DFT results

According to PET-OMAD-S (machine-learned potential), CuW₂O₆ (Fm-3m) (remark: without LO-TO splitting) has a highest-frequency Γ mode without LO–TO splitting of 991 cm^-1. At the PET-OMat-S (machine-learned potential) level, K₃BaSe₂I (P4/mmm) shows a modulus of rigidity (Hill average) of 7.74 GPa, an aggregate Young's modulus Y (VRH) of 20.41 GPa, an elastic stiffness c11 of 40.85 GPa, an elastic stiffness c12 of 9.53 GPa, an elastic stiffness c13 of 5.41 GPa and an elastic stiffness c33 of 46.12 GPa. At the PBE+rVV10L level, ordered SnS₀.₅Se₀.₅ (Pmm2) (biaxially strained by +2% in the (001) plane) shows a strain energy of 6.144 meV atom⁻¹ and a mean in-plane normal stress in the tension-positive convention of 1.867 GPa. At the GFN1-xTB (tight binding) level, Ti₄CN₃ (Pm-3m) (5 GPa) shows an atomic volume of 9 Å³/atom. According to PBE0@PBE, In9Ga3Se6TeS5 (P31m) (-3% biaxial strain in the (0001) plane, other dimensions held) has a theoretical min. direct gap of 2.473 eV. At the r2SCAN level, ordered Ta₀.₂₅Nb₀.₇₅P (Pmm2) shows a heat of formation of -1.1 eV per atom. At the HSEsol level, a free-standing 2D crystal of As₂SeTe₂ shows a theoretical VBM–CBM gap of 1.2 eV. According to PBEsol, PdRuSi₂ (P2₁/m) has a theoretical VBM–CBM gap of 0.0 eV.